We ran HSE06 on the (110) surface of MgFe4Rh5 (P4/mmm) (8.4 Å film) and found that its calculated band-gap energy is 0.0 eV.
When Cl substituting for S (site 3 of 3) in La3TiAlS7 (P63) (1 in 14) is calculated with PBEsol, the N(E) within ~0.4 eV of E_F is 0.334 states/eV per atom, the degree of spin polarisation around E_F is 14.67 %, the total spin moment per cell is 3.792 μ_B and the highest spin magnetic moment among all atomic sites is 0.961 μ_B.
We ran HISS on the (100) Al₃B₂As₅ surface (Imm2) (3.7-Å-thick slab) and found that its calculated lowest direct band-gap energy E_dir is 2.511 eV.
When the (100) MgIrGe surface (P4/nmm) (12.2-Å-thick slab) is calculated with HSE03 (remark: doubtful: it includes the strain energy of another functional's geometry), the surface energy is 1.4 J m⁻².
When BaCa₃Au₂O₄Cl₂ (Pm) is calculated with SevenNet-0 (machine-learned potential), the speed of sound (shear waves, polycrystal) is 1.942 km s⁻¹ and the elastic-constant Debye temperature T_D is 233.9 K.
When a Cd-for-Ca substitution in scheelite-type calcium wolframate (1 of 8 replaced) is calculated with HSE06, the a-axis length is 5.256 Å, the unit-cell parameter c is 11.37 Å, the average of the 8 shortest interatomic distances from the doping site is 2.448 Å and the relative variation of the volume per atom is -0.533 %.
We ran LDA on TaPd2Zn (P4/mmm) and found that its N(E) within ~0.2 eV of E_F is 0.485 states/eV per atom and its mean Fermi speed is 5.226 10⁵ m/s.
When a neutral Mg vacancy defect in Ca₄Mg (Cc) (periodic cell with 30 atoms) is calculated with r2SCAN+D3(BJ), the N(E) within ~0.4 eV of E_F is 1.077 states/eV per atom.
We ran PBEsol on Sc₂LiAgSe₄ (Ima2) and found that its hole eff. mass (directional harmonic avg.) is 0.498 mₑ and its energy of mixing ΔE_mix (reference states: ScAgSe₂ and ScLiSe₂, both in space group P4̄21m) is 1.084 meV/atom.
We ran r²SCAN on a neutral Al-on-Ag antisite (site 3 of 3) in Sr₂Ag₄In₃Al (P4̄m2) (periodic cell with 30 atoms) and found that its N(E) within ~0.4 eV of E_F is 0.462 states/eV per atom.
When MgCu₂O₃ (Pmmn) is calculated with PBEsol, the N(E) within ~0.4 eV of E_F is 0.353 states/eV per atom.
When Sc substituting for Hf in HfNiAuAl (P-3m1) (1 in 8) is calculated with optB88-vdW, the N(E) within ~0.4 eV of E_F is 0.444 states/eV per atom.